Computed values

gaseous SiHMe3, name: trimethylsilane by binary-encounter-Bethe (BEB) theory on G0W0 levels//ωB97X-D3(BJ) (remark: not checked against measurements) => electron energy at the peak of the ionisation cross section 68 eV
wurtzite ZnO [P6_3mc], rhodium substituting for zinc, charge +2, spin 1/2, about Cs symmetry, nucleus: O with 3 Zn at 2.02 to 2.03 Å and 1 Rh at 2.05 Å, 2.05 Å from the atom with the most spin by r2SCAN on HSE06 geometries => ¹⁷O nuclear quadrupole coupling e²Qq/h -4.05 MHz, net spin within the atom's Voronoi cell 0.004 electrons
monoclinic ZrO2 [P2_1/c], palladium substituting for zirconium, net spin 0 μB at charge -2 and 1 μB at charge -3 by HSE06 + one-dimensional multiphonon theory (remark: other routes probably dominate; such values missed their lab check badly, and real capture can be far faster) => direct nonradiative multiphonon electron capture cross section at T = 300 K, initial charge state -2 4e-21 cm², direct nonradiative multiphonon electron capture cross section at T = 150 K, initial charge state -2 3.6e-22 cm², direct nonradiative multiphonon electron capture cross section at T = 450 K, initial charge state -2 1.1e-20 cm², nonradiative electron capture coefficient at 300 K, direct multiphonon emission, for a center initially in charge state -2 2.7e-14 cm³/s, local Arrhenius activation energy of the electron-capture cross-section σ_n at about 300 K, trap charge -2 before capture 0.07 eV
BAs (F-43m) with 3.12% of the B atoms replaced by Si (1.1×10²¹ cm⁻³), periodic array of neutral dopants, at the undoped r2SCAN lattice, no spin-orbit coupling by LAK on r2SCAN geometries (remark: the same calculation in HSE06 missed its lab check) => calculated E_g(doped) − E_g(undoped), taken between host-like band edges -0.072 eV